Simulation summary

Ag2CdSnS2Se2 in Fmm2 by SevenNet-l3i5 (machine-learned potential) -> E_f -0.35 eV/atom
Zn4Cr(110) in I4/m, 4.2 Å thin film by PBEsol+DMFT -> largest lasting magnetic moment of any d shell in the paramagnetic regime 3.553 μB, maximum instantaneous local moment of a d shell 3.730 μB
Cd2Zn3S4Se in Imm2 by r²SCAN -> atomic volume 22.4 Å³ per atom
Pd2AgSn8 in C2/m by PET-OMAD-S (machine-learned potential) -> atomic volume 23.3 Å³ per atom
NiIr(10-10) in R-3m, 6.1 Å thin film by HSE -> density of states N(E) averaged over approximately EF ± 0.2 eV 0.664 states/eV per atom
Ag2Pd in Pnma, neutral vacancy on the Ag sublattice (V_{Ag}) (site 1 of 2), 36-atom supercell, Pd-rich conditions by PET-OMat-S (machine-learned potential) -> E_f 0.91 eV
PtSnTiS6 in R3, 2D sheet, 4L by HSEsol -> electron effective mass 0.95 m₀
calcium metasilicate-walstromite, Hf substitutional on Ca (Hf_{Ca}) (site 2 of 3), 1 out of 6 by HSE -> theoretical largest gap near EF 4.666 eV, theoretical ε(lowest unoccupied) − ε(highest occupied) 0.896 eV, cell spin magnetic moment 1.999 μB, maximum local spin moment 0.799 μB
Mn4MoTi in F-43m, neutral Ti-on-Mo antisite defect (Ti_{Mo}), supercell of 24 atoms by SOGGA -> density of states N(E) averaged over approximately EF ± 0.4 eV 1.429 states/eV per atom
InSnI3 in C2/m, (110) surface, 12.9 Å film by HSE -> ionization potential 5.91 eV
RuNb2 in P-3m1, neutral vacancy on the Nb sublattice (V_{Nb}) (next to 3 Nb and 5 Ru), supercell of 54 atoms by AM05 -> density of states N(E) averaged over approximately EF ± 0.4 eV 0.654 states/eV per atom
CoFe3Mn3(11-20) in R3m, 6.1 Å thin film by optPBE-vdW (remark: not the ground state; doubtful: it includes the strain energy of another functional's geometry) -> surface energy per unit area 2.71 J m-2